First-principles data

At the HSE06 level, Al on W's site in free-standing monolayer 2H-WSe2 (remark: such sites, shapes and spins missed their lab check) shows a total spin moment, charge state -2 of 1 Bohr magnetons, a nearest-neighbour Al–Se distance in charge state -2 of 2.48 Å and a Bader charge of the Al atom in charge state -2 of 2.27 e. At the HSE06 level, defect complex V_O + 2 H near the heterointerface of an amorphous SiO$_{2}$ film on amorphous InGaZnO$_{4}$ (1.6 Å from interface 1 on the amorphous SiO$_{2}$ side) (remark: one site in one model) shows a total spin moment in charge state +1 of 1 Bohr magnetons and a Hirshfeld spin moment of the O atom carrying the most spin, charge state +1 of 0.52 Bohr magnetons.